With r²SCAN, we obtain for AlNi (Pm-3m, cubic) an unrelaxed bulk modulus (homogeneous strain, fixed internal coordinates) of 180 GPa.
Calculations on WN (Pm-3m, cubic) with r²SCAN yield an unrelaxed bulk modulus (homogeneous strain, fixed internal coordinates) of 372 GPa.
With r²SCAN, we obtain for ZrB2 (P6/mmm) an unrelaxed bulk modulus (homogeneous strain, fixed internal coordinates) of 243 GPa.